First-principles data

When NbWGeSi3 (Cm, #8) is calculated with LAK, the ΔE_f is -0.19 eV atom⁻¹. We ran LDA on Ti5CN4 (C2/m, #12) and found that its mean atomic volume is 9.2 Å3/atom. When NaAsSeTe (R3m) is calculated with PBEsol, the CBM effective mass is 0.12 m_0. When In4Te2SeS (P3m1, #156) (P3m1 ordering, 25% unlike pairs) is calculated with PBE+D3(BJ), the cell parameter a is 4.149 Å, the unit-cell parameter c is 16.95 Å, the mass density is 5.426 g/cm3 and the average nearest-neighbour interatomic distance is 2.723 Å. When strontium magnesium selenide (SrMgSe2) (R-3m, #166) is calculated with PBEsol, the CBM effective mass is 0.40 m_0. We ran PBE+D3(BJ) on trigonal Se (P3221) (-2% biaxial strain in the (0001) plane) and found that its cell parameter a is 3.980 Å, its unit-cell parameter c is 5.192 Å, its mass density is 5.524 g/cm3, its average nearest-neighbour interatomic distance is 2.455 Å, its shortest Se–neighbor distance in the first coordination shell is 2.455 Å and its longest Se–neighbour distance in the first coordination sphere is 2.455 Å. In the lab, unstrained Se (grey hexagonal, P3121) shows a = 4.366, c = 4.959 Å. In the lab, unstrained Se (hexagonal (metallic), P3121) shows a density of 4.79 g/cm³. We ran r2SCAN on cesium cerium oxide (CsCeO2) (P4/mmm, #123) (remark: doubtful: the run may have ended in a false, metastable or unconverged electronic or spin state) and found that its magnetic moment per atom is 0.07 Bohr magnetons per atom. We ran rev-vdW-DF2 on HfZr2S6 (P-3m1) (-1.5% biaxial strain in the (0001) plane) and found that its mean atomic volume is 18.8 Å3/atom. We ran PET-OMat-S (machine-learned potential) on gold bismuth selenide (AuBiSe2) (P3m1, #156) and found that its ΔE_f is -0.06 eV atom⁻¹. We ran PBE on Mo2Rh (Fm-3m) and found that its mean atomic volume is 17.8 Å3/atom. We ran r2SCAN on silver bismuth oxide (AgBiO2) (P4mm, #99) (remark: doubtful: the gap is so narrow that the bands may be inverted) and found that its hole eff. mass (directional harmonic avg.) is 0.534 m_0. When AuGaBi2 (P4/mmm) is calculated with MACE-MPA-0 (machine-learned potential), the bulk elastic modulus is 60 GPa. We ran PBEsol on lutetium chromium oxide (LuCrO3) (R-3c, #167) and found that its magnetic moment per atom is 0.00 Bohr magnetons per atom. When magnesium zinc oxide (MgZn4O5) (P63mc, #186) is calculated with PBEsol, the mean atomic volume is 11.9 Å3/atom. We ran PBEsol on chromium sulfide (Cr2S3) (R-3, #148) (in the unit cell of Cr2Se3) and found that its magnetic moment per atom is 0.00 Bohr magnetons per atom. When barium nickel arsenide (BaNi2As2) (C2/m, #12) (+1.6% (001) biaxial strain, out-of-plane dimension fixed) is calculated with PBEsol, the average nearest-neighbour interatomic distance is 2.533 Å, the shortest Ni–neighbor distance in the first coordination shell is 2.319 Å and the longest Ni–neighbour distance in the first coordination sphere is 2.380 Å.